According to SOGGA11, neutral In_Rh in rhombohedral SrRhZnIn (R3m) (32-atom cell) (remark: doubtful: the average over energy may be far from the value at the Fermi level itself, and can even change the other way) has a density of states within about 0.4 eV of the Fermi energy of 0.575 states/eV per atom.

At the LDA level, a (001)-oriented FeB-type ZrGe surface (5.4 Å film) shows a work function of 4.35 eV.

According to HSE06, a (11-20)-oriented trigonal YSc2S3 surface (P-3m1) (3.7 Å film) (remark: doubtful: it includes the strain energy of another functional's geometry) has a surface energy σ of 1.05 J/m2.

At the r²SCAN-L level, the (10-11) surface of Ni2CuAl4 (R-3m) (10.4 Å film) shows a computed energy band gap of 0.00 eV.

According to HSEsol, the (010) surface of TiMo (Pmmn) (14.1 Å film) has a density of states within about 0.2 eV of the Fermi energy of 0.795 states/eV per atom.

According to PBEsol, a (100)-oriented orthorhombic YCu2Zn surface (Pnma) (3.4 Å film) (remark: doubtful) has a density of states within about 0.2 eV of the Fermi energy of 0.629 states/eV per atom.

At the PBEsol level, Pd_Cu (site 3 of 3) in monoclinic ScHf2Cu9 (C2/m) (1 in 27) shows a density of states within about 0.4 eV of the Fermi energy of 0.795 states/eV per atom.

At the HSEsol level, the (100) surface of Hf2Zr3Rh3 (Immm) (6.8 Å film) shows a work function of 3.70 eV.

According to HSE06, a (11-20)-oriented rhombohedral YGaSe2 surface (R-3m) (10.1 Å film) has a surface energy σ of 0.66 J/m2.

According to LDA, Zr10MnSb5 (C2) has a density of states within about 0.4 eV of the Fermi energy of 0.887 states/eV per atom, a spin polarization near the Fermi level of -1.28 % and a max. atomic spin moment ms of 3.053 μ_B.

At the r²SCAN level, the (100) surface of SnTaO3 (C2) (7.7 Å film) shows a VBM depth below vacuum of 5.76 eV.

At the SevenNet-0+D3(BJ) (machine-learned potential) level, trigonal BaSr3Zn3F14 (P31m) shows a G_VRH of 26.99 GPa, a Hill-averaged Young's modulus of 71.53 GPa, a frequency of the highest optical mode at Γ in the computed cell of 464.7 cm⁻¹, an energy of mixing ΔE_mix (reference states: Sr4Zn3F14 and Ba4Zn3F14, both in space group P-62m) of 13.13 meV per atom, a ν (Hill average) of 0.325 and a longitudinal acoustic velocity (polycrystalline average) of 4.678 km/s.

According to HISS, Ca substituting for K (12-fold site) in K4Ru2OCl10 (I4/mmm) (12.5% Ca) (remark: doubtful: the cells may be in different spin or electronic states, so their differences needn't come from the stated change) has a computed widest band gap in the vicinity of the Fermi level of 1.814 eV and a computed E_LUMO − E_HOMO of 1.814 eV.

At the r²SCAN-L level, Cu substituting for Rh in A15 Cr3Rh (Pm-3n) (1 in 8) (remark: doubtful: it includes the strain energy of another functional's geometry) shows a substitutional energy of 0.44 eV.

According to PBEsol, Al substituting for Ru in SrRuO3 (I4/mcm) (25% Al) has a density of states within about 0.4 eV of the Fermi energy of 0.441 states/eV per atom, a spin polarization near the Fermi level of -3.66 %, a net spin magnetization integrated over the cell of 4.878 μ_B and a max. atomic spin moment ms of 1.397 μ_B.

According to PBEsol, a (001)-oriented tetragonal FePt2 surface (I4/mmm) (5.7 Å film) has a computed energy band gap of 0.00 eV.

At the PBEsol level, a neutral Bi vacancy in ScBiO3 (R-3) (30-atom cell, from the pure elements) shows a ΔEf of 4.13 eV.

At the HSE12s level, a (110)-oriented tetragonal V5Cr3 surface (P4/mmm) (10.2 Å film) shows a work function of 4.88 eV.

According to MACE-MPA-0 (machine-learned potential), rhombohedral InScO3 (R3m) has a cell volume per atom of 13.2 Å³ per atom.

At the BEEF-vdW level, a (110)-oriented cubic Fr3Bi surface (Fm-3m) (9.9 Å film) shows a work function of 2.63 eV.

At the LDA level, a (10-10)-oriented trigonal Hf2NbC3 surface (P-3m1) (11.1 Å film) shows a work function of 3.99 eV.

At the HSE06 level, Hf substituting for Ti (11-fold site) in Ti2As (P31m) (1 in 18) shows a substitutional energy of 0.03 eV.

According to LAK, orthorhombic Nb6MoMn (Cmmm) has a density of states within about 0.4 eV of the Fermi energy of 0.848 states/eV per atom.

According to PET-MAD-S 1.6 (machine-learned potential), Bi substituting for Al in Al (I4/mmm) (1 in 36) has a substitutional energy of 1.65 eV.

At the r²SCAN level, cubic Co6BPb2 (Fm-3m) shows a cell volume per atom of 13.3 Å³ per atom.

At the B3PW91 level, triclinic Ba2Cu2SSe2 (P-1) shows a computed energy band gap of 2.41 eV.

According to HISS, the (10-10) surface of Y2FeCo3 (P63/mmc) (8.8 Å film) has a computed energy band gap of 0.00 eV.

According to MACE-MPA-0 (machine-learned potential), orthorhombic IrRh2Co2Ni3 (Fmmm) has a cell volume per atom of 12.5 Å³ per atom.

According to r²SCAN, neutral P_Pd in rhombohedral Ba8Pd3P (R-3m) (24-atom cell, from the pure elements) has a ΔEf of -1.70 eV.

According to HISS, monoclinic Pd4Cu3Sn2 (C2/m) has a density of states within about 0.4 eV of the Fermi energy of 0.247 states/eV per atom.

According to AM05, neutral V_Zn (site 3 of 3) in tetragonal CaZn11 (I41/amd) (24-atom cell, Ca-rich) (remark: doubtful: it includes the strain energy of another functional's geometry) has a ΔEf of 0.74 eV.

At the r²SCAN+rVV10 level, Mn_Zn in tetragonal Cd2HgZnTe4 (P-42m) (1 in 4) shows a net spin magnetization integrated over the cell of 5 μ_B and a max. atomic spin moment ms of 4.484 μ_B.